The (2 1 1) surface plane of PbPo (Fm-3m) was studied in r2SCAN+rVV10, where its surface energy σ equals 0.45 J/m2.
Within r2SCAN, the (0001) surface plane of ZnGeTeO₆ (P312) (another cut of the same face) (remark: may be polar) is found to have a surface energy σ of 1.84 J/m2.
The (0 0 1) surface plane of La₃BiCu₂O₈ (P4mm) was studied in r2SCAN, where its surface energy σ equals 0.60 J/m2.
Within r2SCAN+U, the (1 0 2) surface plane of Gd₂Ni₂O₅ (P4/mmm) (another cut of the same face) (remark: perhaps lowered by a distortion) is found to have a surface energy σ of 0.74 J/m2.
Within r2SCAN, the (2 1 1) surface plane of Mg₄PdGa (F-43m) is found to have a surface energy σ of 0.98 J/m2.
Within r2SCAN+rVV10, the (10-14) surface plane of Fe₃CoGa (R-3m) (remark: perhaps lowered by a distortion) is found to have a surface energy σ of 2.52 J/m2.
Within r2SCAN+rVV10, the (110) surface of TlAgCdTe3 (Cm) is found to have a surface energy σ of 0.42 J/m2.
The (1 1 1) surface plane of TiV₂N (C222₁) was studied in r2SCAN, where its surface energy σ equals 2.68 J/m2.
The (0 1 1) surface plane of K₃GaS₃ (P2₁/c) was studied in r2SCAN, where its surface energy σ equals 0.29 J/m2.
Within r2SCAN+rVV10, the (10-17) surface of SrCu2Ga (R-3m) is found to have a surface energy σ of 1.13 J/m2.
Within r2SCAN, the (001) surface of Ti3AlO (Cmcm) is found to have a surface energy σ of 1.93 J/m2.
The (0001) surface plane of ScSnO₂ (R-3m) was studied in r2SCAN+rVV10, where its surface energy σ equals 0.64 J/m2.
The (001) surface of L-SbOF (Pnma) was studied in r2SCAN+rVV10, where its surface energy σ equals 0.25 J/m2.
The (3 3 1) surface plane of Sc₂OsRh (Fm-3m) was studied in r2SCAN, where its surface energy σ equals 2.26 J/m2.
The (0 0 1) surface plane of AgIn₅Se₈ (P-42m) was studied in r2SCAN+rVV10, where its surface energy σ equals 0.30 J/m2.
The (11-20) surface plane of hexagonal close-packed Ti was studied in r2SCAN, where its surface energy σ equals 2.03 J/m2. In the lab, Ti (P63/mmc) shows a mean surface energy of 1.7 J/m².
Within r2SCAN, the (1 1 1) surface plane of Ba₁₆YAg₈Sc₇O₃₂ (I4/mmm) (remark: perhaps lowered by a distortion) is found to have a surface energy σ of 0.95 J/m2.
The (010) surface of GdTh5 (Cmmm) was studied in r2SCAN, where its surface energy σ equals 1.08 J/m2.
The (111) surface of CaF2 (Fm-3m) was studied in r2SCAN+rVV10, where its surface energy σ equals 0.60 J/m2. When it is measured, the surface energy is 0.45 J/m² ((111) face, 298 K).
The (1 0 2) surface plane of AgCd₂GaS₄ (I-42m) was studied in r2SCAN+rVV10, where its surface energy σ equals 0.61 J/m2.
The (10-10) surface of DyInO3 (P63cm) was studied in r2SCAN, where its surface energy σ equals 1.24 J/m2.
Within r2SCAN, the (1 0 0) surface plane of FeSi-type CoGe is found to have a surface energy σ of 1.12 J/m2.
Within r2SCAN+rVV10, the (1 0 1) surface plane of anti-ThCr2Si2-type Gd₂BiO₂ is found to have a surface energy σ of 1.02 J/m2.
The (1 0 1) surface plane of Sc₅Si₄ (Pnma) was studied in r2SCAN, where its surface energy σ equals 1.41 J/m2.
The (0 1 0) surface plane of Gd₄Mo₄O₁₁ (Pbam) was studied in r2SCAN, where its surface energy σ equals 1.47 J/m2.
The (1 0 0) surface plane of Mo₇SeF₄₈ (Im-3m) was studied in r2SCAN+rVV10, where its surface energy σ equals 0.03 J/m2.
Within r2SCAN, the (1 3 1) surface plane of Gd₃FeO₆ (Cmc2₁) (remark: may be polar) is found to have a surface energy σ of 1.25 J/m2.
Within r2SCAN, the (1 1 0) surface plane of Ag₂BeSiS₄ (Pc) is found to have a surface energy σ of 0.33 J/m2.
The (1 1 2) surface plane of ScVO₄ (Cmcm) was studied in r2SCAN, where its surface energy σ equals 0.65 J/m2.
Within r2SCAN, the (12-32) surface plane of LiTi₂Ir₃ (P-3m1) is found to have a surface energy σ of 2.75 J/m2.
Within r2SCAN, the (201) surface of Ti3NbC4 (Cmmm) is found to have a surface energy σ of 1.63 J/m2.
The (011) surface of RbPbBr3 (Cmcm) was studied in r2SCAN+rVV10, where its surface energy σ equals 0.27 J/m2.